First-principles data

Formula	Space group	Case	lab value	Method	Remark	Result
MgHgGe₂P₄	I4̄	bands: hse06, direction: fastest, kelvin: 300, field: 100, length: 50, height: 0.28	-	ensemble Monte Carlo (on r2SCAN's valleys corrected by HSE06, with an input set by hand)	with an input chosen by hand	electron mobility along the field by Monte Carlo 2200 cm²/(V s)
magnesium mercury telluride Mg₃HgTe₄	P4̄3m	-	-	HSEsol	-	theoretical least direct gap 1.97 eV; theoretical band gap with spin-orbit coupling 1.68 eV; density 4.89 g/cm³; energy above competing phases 8 meV/atom
Cu₂MgGeTe₄	I4̄2m	temperature: 600	-	HSE06 hybrid DFT	-	lattice thermal conductivity in its best direction at 600 K by the Boltzmann equation in HSE06 2.59 W/(m K); mean lattice thermal conductivity with one isotope of each element at 600 K by the Boltzmann equation in HSE06 2.47 W/(m K); share of the heat-carrying phonons' scattering that is by four-phonon collisions at 600 K by the Boltzmann equation in HSE06 28.3 %; free path beyond which half of the heat is carried at 600 K by the Boltzmann equation in HSE06 49.0 nm; lattice thermal conductivity along a at 600 K by the Boltzmann equation in HSE06 2.59 W/(m K); lattice thermal conductivity along b at 600 K by the Boltzmann equation in HSE06 2.59 W/(m K)
Al₅Sb₃Te₃	Pmm2	-	-	r2SCAN meta-GGA	-	formation energy -0.4 eV/atom
lithium tin selenide Li₃Sn₄Se₈	C2/m	-	-	r2SCAN+rVV10	-	magnetic moment 0.0 μB/atom
ScFeGe	P-62m	(11-20) surface	-	r2SCAN meta-GGA	-	surface energy 1.6 J/m2
potassium cobalt selenide K₆CoSe₄	P6₃mc	-	-	r2SCAN with the gap of HSE06, with independent particles	-	film's extinction coefficient k at 193 nm 1.00; film's refractive index n at 193 nm 1.89
Zr2ZnAs	P4/nmm	-	-	r2SCAN, from the Fermi surface	-	mean plasma frequency 3.53 eV
Tb4TeS3	P63/mmc	(10-16) surface	-	r2SCAN+rVV10	-	surface energy 1.1 J/m2
Hf(SO₄)₂	Pnma	-	-	r2SCAN meta-GGA	-	free path beyond which half of the heat is carried at 300 K by the Boltzmann equation in r2SCAN 6.5 nm; share of the heat-carrying phonons' scattering that is by four-phonon collisions at 300 K by the Boltzmann equation in r2SCAN 28.8 %
titanium molybdenum carbide Ti₂Mo₂C₃	C2/m	(101) surface plane	-	DFT (PBEsol)	-	surface energy 2.4 J/m2
Sr3SiO	Pnma	-	-	HSE06 hybrid DFT	-	magnetic moment 0.0 μB/atom
strontium bismuth oxide SrBi₃O₆	R3̄	-	-	r2SCAN+rVV10	-	width of the hyperbolic range of photon energy 0.96 eV; chroma C* 3; lightness L* 49; redness a* 2; yellowness b* 2; share of sunlight that a flat surface absorbs 77 %
In₅As₃S₃	Pmm2	-	-	r2SCAN meta-GGA	-	free path beyond which half of the heat is carried at 300 K by the Boltzmann equation in r2SCAN 96.5 nm; mean lattice thermal conductivity with one isotope of each element at 300 K by the Boltzmann equation in r2SCAN 4.97 W/(m K); share of the heat-carrying phonons' scattering that is by four-phonon collisions at 300 K by the Boltzmann equation in r2SCAN 30.5 %
CIF3	Cmce	-	-	BSE on r2SCAN	-	linear dichroism of the C K edge 12.40 Mb; depth of the C K edge's first peak under the conduction band by the Bethe-Salpeter equation 5.3 eV
Ti₂GeN	P6₃/mmc	-	-	r2SCAN, with independent particles	-	film's extinction coefficient k at 248 nm 2.23; film's refractive index n at 248 nm 2.32
copper tantalum selenide Cu₃TaSe₄	I4̄2m	-	-	r2SCAN+rVV10	-	magnetic moment 0.0 μB/atom
Zn₃SbI₃	Pm	carriers: both	-	HSE06 hybrid DFT	-	complexity factor of the holes in HSE06 2.1; assured complexity factor of the holes in HSE06 2.1; least vertical distance from the holes' band to the next, near its edge, in HSE06 0.52 eV; mean mass of the heavier carrier in HSE06 0.337 mₑ
CoSn(PO4)2	C2/m	-	-	r2SCAN+U	-	formation energy -2.2 eV/atom
manganese gallium vanadium selenide Mn₃GaVSe₈	R3m	-	-	r2SCAN meta-GGA	-	bulk modulus 49 GPa
pseudowollastonite-type SrSiO₃	-	-	density = 3.65 g/cm³ (monoclinic)	r2SCANh	-	theoretical least direct gap 6.27 eV; density 3.67 g/cm³; energy above competing phases -58 meV/atom
LaNiSi2	Cmcm	(101) surface, no spin	-	r2SCAN meta-GGA	-	work function 3.8 eV
chalcopyrite CuGaS₂	-	-	-	r2SCAN+rVV10	-	lattice thermal conductivity in its best direction at 300 K by the Boltzmann equation in r2SCAN 13.53 W/(m K); rise in the lattice thermal conductivity in r2SCAN with dispersion forces at 300 K with one isotope of each element 0.76 %
Ca4SiP4	P-43n	-	-	r2SCAN+rVV10	-	density 2.51 g/cm³; energy above competing phases -40 meV/atom; cohesive energy 4.33 eV/atom
BaZn3Al2	P6/mmm	(11-21) surface	-	r2SCAN+rVV10	-	work function 3.3 eV
thallium barium iodide TlBa₅I₄	I4/m	-	-	r2SCAN meta-GGA	-	phonon-limited resistivity at 300 K along the best direction in r2SCAN 72.21 μΩ cm
lanthanum bismuth oxide LaBiO₃	R3c	-	-	r2SCANh	-	theoretical band gap 4.4 eV
silver mercury gallium sulfide AgHg₂GaS₄	I4̄2m	-	-	HSE06 hybrid DFT	-	theoretical least direct gap 1.19 eV
Ta5Ge3B	P63/mcm	-	-	r2SCAN+rVV10	-	bulk modulus 223 GPa
NaAlSe2	I4/mcm	-	-	B3LYP	-	theoretical least direct gap 3.65 eV; theoretical band gap with spin-orbit coupling 3.39 eV; density 3.51 g/cm³; energy above competing phases 76 meV/atom
BaIn2Al2	I4/mmm	(110) surface	-	r2SCAN meta-GGA	-	surface energy 0.8 J/m2
magnesium zinc telluride Mg₂ZnTe₃	Cc	-	-	r2SCAN meta-GGA	-	theoretical least direct gap 2.59 eV